First-principles data

[HSE] KTaO2 in P63/mmc: theoretical least direct gap = 1.94 eV, theoretical band gap with spin-orbit coupling = 1.93 eV, density = 8.38 g/cm³, energy above competing phases = 166 meV/atom
[GGA-PBEsol] Ca2NiRu2 in R-3m, (0001) surface, no spin: work function = 2.83 eV
[r²SCAN] Mg5Ti3O8 in P-6m2: shear modulus = 141 GPa, Young's modulus = 342 GPa
[derived from HSE06, and from the study of self-trapping (r2SCAN+rVV10, with the carrier's self-interaction removed), with any spin-orbit correction] NaSi₁₃C₁₂H₉ in #1: theoretical band gap, with any spin-orbit shift, less the depth of the self-trapped hole's level = 1.90 eV
[r²SCAN] Sr₃Ge₂ in #127: formation energy = -0.59 eV per atom
[r2SCAN+rVV10] BaPb2S3 in Immm: formation energy = -1.25 eV per atom
[r²SCAN] KSr₄SiS₄ in #50: formation energy = -1.96 eV per atom
[GGA-PBEsol] AlTi₄N₃ (10-12) in #194: work function = 3.36 eV
[DD-RSH-CAM with spin-orbit coupling] chalcopyrite silver aluminium telluride: theoretical band gap = 2.28 eV; vs measured: band gap 2.2 eV (chalcopyrite)
[r2SCAN, for its lowest face] Sc5Ti2B8C2H2 in R-3m: surface energy = 0.48 J/m², work function = 4.34 eV
[r²SCAN] NiRhSnTe in #11: volume = 18.4 Å³ per atom
[r2SCAN+rVV10] K3AlTe3 in P21/c: static permittivity that screens a point charge = 7.2
[r2SCAN+rVV10] RuTeS in P21/c, (001) surface: surface energy = 1.02 J/m²
[r²SCAN] Co₃WN₄ in #31: largest atomic moment = 2.14 μB, magnetisation = 0.00 T
[r2SCAN+rVV10] Rb₂Si₄O₉ in #157: volume = 16.8 Å³ per atom
[a learned potential, on a structure that the potential relaxed and DFT didn't] MgPd₂Ga₂ in #127: volume by a learned potential, on a structure that it relaxed and DFT didn't = 15.64 Å³ per atom, formation energy by a learned potential, on a structure that it relaxed and DFT didn't = -0.618 eV per atom, energy above rivals by a learned potential, on a structure that it relaxed and DFT didn't = 54 meV per atom